Calculated properties

* amorphous indium-gallium oxide (1:2 In:Ga), In atom (bonded to 6 O; to 5 O without the defect; 3.21 Å from the defect) at an O vacancy (charge 0; the missing O was bonded to 3 Ga; nearest metals Ga at 1.4 Å, Ga at 1.6 Å, Ga at 2.3 Å, In at 3.2 Å and In at 3.7 Å): LAK on r2SCAN geometries (remark: such values missed their lab check, which had only other elements; a learned potential made the glass; includes a lasting rearrangement of the glass) ¹¹⁵In nuclear quadrupole coupling constant (C_Q) -274 MHz
* a-In2O3, In atom (bonded to 5 O; to 6 O without the defect; 2.55 Å from the defect) at an O vacancy (charge 0; the missing O was bonded to 3 In; nearest metals In at 1.8 Å, In at 2.0 Å, In at 2.6 Å, In at 3.5 Å and In at 3.8 Å): r2SCAN (remark: such values missed their lab check, which had only other elements; a learned potential made the glass; the structure isn't a minimum in HSE06) ¹¹⁵In nuclear quadrupole coupling constant (C_Q) 279 MHz, quadrupolar asymmetry parameter η_Q 0.72